DFT results

crystal  space group  system  theory  remark  result
GaBiS<sub>2</sub>Te  Imm2, no. 44  -  DFT (PBEsol)  -  hole mass (harmonic mean over directions) 1.382 m_e
AlGa<sub>6</sub>Sb<sub>7</sub>  Imm2, no. 44  at 1.5 GPa  r2SCAN meta-GGA  -  hole mass (harmonic mean over directions) 0.095 m_e
AlB<sub>3</sub>P<sub>4</sub>  P-6m2, no. 187  -  PBE+D3(BJ)  -  hole mass (harmonic mean over directions) 0.557 m_e
NbTaO<sub>5</sub>  Pm, no. 6  -1.5% uniaxial strain along [001]  vdW-DF-cx  doubtful  hole mass (harmonic mean over directions) 1.937 m_e
Li8HfO6  R-3  on the lattice of Li8CeO6  DFT (PBEsol)  -  hole mass (harmonic mean over directions) 2.000 m_e
SnZn<sub>2</sub>GeN<sub>4</sub>  Pc, no. 7  -  DFT (PBE)  doubtful: the differences between the cells may be largely numerical noise or rounding  hole mass (harmonic mean over directions) 0.274 m_e
Al<sub>3</sub>InO<sub>6</sub>  R3, no. 146  -  revTPSS  -  hole mass (harmonic mean over directions) 2.002 m_e
GaInS<sub>2</sub>  P-6m2, no. 187  -  PBE+D3  -  hole mass (harmonic mean over directions) 0.328 m_e; shear modulus (Hill average) 19.66 GPa; Young's modulus (Hill average) 48.88 GPa; elastic constant C11 89.82 GPa; elastic constant C12 26.97 GPa